Computed values

LAK on r2SCAN geometries run on low-density amorphous structure of InGaZnO₄ at 4.75 grams per cubic centimetre, Zn atom (bonded to 3 O; 3.64 Å from the defect) at an O vacancy (charge 0; the missing O was bonded to 1 In and 1 Ga; nearest metals In at 1.6 Å, Ga at 1.6 Å, In at 3.2 Å, Zn at 3.6 Å and Ga at 3.8 Å) (remark: such values missed their lab check; a learned potential made the glass) finished: ⁶⁷Zn NQCC (C_Q) = 51.5 MHz